Compound, Space group, System, Theory, Remark, Result
reaction SiCl* + H* → HCl* + Si* on Si-terminated hexagonal MoSi2(10-11), -, -, optB88-vdW//rev-vdW-DF2, not checked against measurements, reaction energy (each species adsorbed separately) 1.31 eV
pair of neutral O and La atoms in vacuum, -, "lowest electronic state found, relative to the separated-atom limit", scalar-relativistic PBE0, not checked against measurements, interaction energy (1.2 Å apart) 13.21 eV; interaction energy (1.3 Å apart) 3.526 eV; interaction energy (1.4 Å apart) -2.115 eV; interaction energy (1.5 Å apart) -5.359 eV
the reactant complex of the gas-phase ligand exchange NbBr5 + SiH3N(CH3)2 → Nb(N(CH3)2)Br4 + SiH3Br, -, singlet, PW6B95-D3(BJ)//ωB97X-D3(BJ), not checked against measurements, enthalpy at 298 K relative to the separated reactants -67.8 kJ/mol
zinc-blende AlP, -, "fluorine dopant on a phosphorus site, charge state +2, off-center F, free-carrier scattering neglected, defect concentration 1×10²⁰ cm⁻³, 300 K, RTA", PBEsol (partly with r2SCAN force constants) + T-matrix and Boltzmann transport, the same calculation in r2SCAN missed its lab check on dopants that give free carriers; the defect's scattering is probably a little low, phonon frequency (below which 50% of the heat is carried) 1.7 THz; phonon mean free path (below which 50% of the heat is carried) 300 nm
Rh5Ge3, Pbam, "r2SCAN structure, axes c < a < b", r2SCAN + Boltzmann transport with a constant mean free path, "this method missed its lab check; the bands' parts of the mean Hall coefficient nearly cancel, so unequal scattering could change even its sign", apparent carrier density from the size of the mean Hall coefficient at 295 K 5.79 ×10²² cm⁻³; Hall mobility at 295 K per nm of mean free path 0.542 cm²/(V s)
sapphire (Al2O3), -, "carbon dopant on an aluminum site next to an interstitial hydrogen atom, charge +1, spin 1/2, about C1 symmetry, nucleus: H with 1 O at 0.98 Å, part of the defect, 2.16 Å from the atom with the most spin", hybrid DFT (HSE06), this charge is never the stable one, isotropic ¹H hyperfine coupling a 0.18 MHz; axial ¹H hyperfine coupling b (A∥ = a + 2b) 4.01 MHz; net spin on the atom (in its Voronoi cell) 0.007 electrons
subsurface interstitial H under the Mo(110) surface, -, "1.8 H atoms/nm², most stable site 2.15 to 4.3 Å deep", BEEF-vdW on rescaled rev-vdW-DF2 geometries, the same calculation in rev-vdW-DF2 missed its lab check on pure metals, "absorption energy (H taken from gaseous ½ H2, negative if exothermic) 0.77 eV; energy relative to H on the surface 1.33 eV"
reaction Ru(cyclo[CH2CHCHCHCHCH])(PhEt)* → Ru(PhEt)* + cyclo[CH2CHCHCHCHCH]* on Ru(0001), -, PhEt: ethylbenzene, rev-vdW-DF2, "this method missed its lab check; the saddle has no imaginary mode on a rigid slab; the barrier may be far too high, as the path may not begin at the reactant's lowest pose; DFT didn't follow the whole path", activation barrier from the adsorbed reactant 1.05 eV
gas-phase dissociation Pt(CO)2(SMe2)⁺ → Pt(CO)2⁺ + Me2S, -, -, ωB97M-V//ωB97X-D3(BJ), not checked against measurements; far from the other functionals, dissociation energy at 0 K 2.15 eV
Ni2Si, "Pnma, no. 62", "fluorine interstitial migration, highest saddle point on the [010] migration path, F adjacent to 1 Si and 2 Ni", DFT (r2SCAN), -, Bader charge of F -0.93 e; Bader volume of F 8.0 Å³
"atomic N adsorbed on Si(110), with one H on each top Si atom", -, coverage 0.80 per nm², rev-vdW-DF2//r2SCAN+rVV10, "not checked against measurements; at best metastable, as a reacted form is lower in r2SCAN+rVV10; a bond of the surface opens", adsorption energy (negative if bound) -4.30 eV; adsorption energy (against half a free N2 molecule) 0.86 eV
hydrogenated amorphous silicon carbonitride (SiCN:H) with 21% H (modelled as Si46N32C26H28), -, "reaction Si-N + NH3 → Si-NH2 + H-N of one molecule with one Si-N bond, at one 1.84 Å bond picked for a low transition state, with the attacked Si bonded to 1 N and 3 C, and the leaving N to 3 Si at angles of 84° and 132° to the bond", r2SCAN on r2SCAN+rVV10 geometries, the same calculation in r2SCAN+rVV10 missed its lab check on reaction energies; the glass is a bond-switching model; this glass's gap and easiest reactions may be those of defects, "reaction energy (from the free gas and the empty glass, negative if favourable) -0.69 eV"
wurtzite AlN, -, "scandium dopant on an aluminum site, neutral charge state", DFT (r2SCAN), -, distance from Sc to N (the 3 nearest N) 2.04 Å; stretching force constant between Sc and N (the 3 nearest N) 10.8 eV/Å²; distance from Sc to N (the 4th nearest N) 2.08 Å; stretching force constant between Sc and N (the 4th nearest N) 8.4 eV/Å²
"AlN (wurtzite), Ca content 8.33% and Si content 8.33% of cation sites", -, "(0001) epitaxial film, biaxial strain of -3%, alloy modelled by one Al40Ca4Si4N48 SQS, spatially uniform P reversal passing through hexagonal BN-like layers", r2SCAN+rVV10, not checked against measurements, "switching barrier 688.1 meV per formula unit; energy of the reversed state relative to the start, with the dopants left in place 0.9 meV per formula unit; spontaneous polarization (half the charge switched along c) 147.2 μC/cm²"
H_i in a-In-Zn-O (In:Zn = 1:3), -, "sample #7, 153 atoms", DD-PBE0 + transition-state theory with r2SCAN prefactors, "a learned potential made the glass; the activation energy is too high, to judge by measurements", "log10 of the defect's diffusivity in cm²/s (charge +1, at 100 °C) -18.2; log10 of the defect's diffusivity in cm²/s (charge +1, at 200 °C) -14.4; log10 of the defect's diffusivity in cm²/s (charge +1, at 300 °C) -11.9; log10 of the defect's diffusivity in cm²/s (charge +1, at 400 °C) -10.2"
missing nitrogen atom near the interface of Al0.25Ga0.75N coherently grown on GaN(0001), -, "interface 1: Ga-polar GaN(0001) in contact with Al0.25Ga0.75N, site 3.5 Å into Al0.25Ga0.75N with 1 Al and 3 Ga neighbours", HISS, one site in one model; a metastable level in HSE06; the same calculation in HSE06 missed its lab check, transition level above valence band of GaN (+3/+2) 1.14 eV; transition level above valence band of GaN (+2/+1) 0.96 eV